Task: estimate the r²SCAN ΔSCF on r²SCAN+rVV10 geometries result for an S atom (bonded to H and C, and to Zn of the surface) of intact adsorbed EtSH on ZnO(10$\bar{1}$0) (wurtzite), fluorinated, 11.9 F per square nanometre (coverage 0.75 per nm²) (remark: its lab check passed, but had no case like this; the surface is metastable, as it has a lower form; a bond of the surface opens).
Answer: S 2p3/2 core ionization energy (relative to the vacuum level of the surface with no adsorbate, calibrated using one experimental peak) 170.85 eV